First-principles data

According to PBEsol on HSE06 geometries, the Mg_Si defect in alpha-quartz SiO₂ (charge -1, spin 1/2, about C1 symmetry, nucleus: O with 1 Si at 1.57 Å and 1 Mg at 1.88 Å, 2.76 Å from the atom with the most spin) (remark: HSE06, which gave the structure, may spread the hole too far) has an isotropic part of the ¹⁷O hyperfine tensor of -13.1 MHz, a ¹⁷O anisotropic HFCC A_aniso (A∥ = A_iso + 2A_aniso) of -33.2 MHz, an oxygen-17 quadrupole coupling constant (QCC) of 3.34 MHz and a spin density integrated over the atom's Voronoi cell of 0.224 electrons.
At the HSE06 level, the Sn_Hf defect in monoclinic HfO₂ (P2₁/c, #14) (charge -1, spin 1/2, about C1 symmetry, nucleus: O with 3 Hf at 2.11 to 2.20 Å and 1 Sn at 2.37 Å, 2.37 Å from the atom with the most spin) (remark: this charge is never the stable one) shows an isotropic part of the ¹⁷O hyperfine tensor of -51.4 MHz, a ¹⁷O anisotropic HFCC A_aniso (A∥ = A_iso + 2A_aniso) of -7.56 MHz, an oxygen-17 quadrupole coupling constant (QCC) of -0.70 MHz, a nuclear quadrupole coupling asymmetry η of 0.78, a spin density integrated over the atom's Voronoi cell of 0.062 electrons and a site-projected net spin of s character (PAW sphere) of 0.006 electrons.